Computed values

* [Fe(NO3)2(H2O)3](aq), pentagonal bipyramidal, quintet, ligand bound by 4 O; ligand, in any protonation state: nitrate: B3LYP-D4/C-PCM with no outer waters min. Fe–O bond length (ligand O) 2.223 Å, d_max(Fe–O_L) 2.318 Å, distance from Fe to the nearest coordinated water oxygen 2.137 Å, longest Fe–O(aqua) distance 2.151 Å